Formula	Symmetry	Method	E_f [eV/atom]
ZrSi2Ge3	P3m1, no. 156	PET-OMAD-S (machine-learned potential)	0.17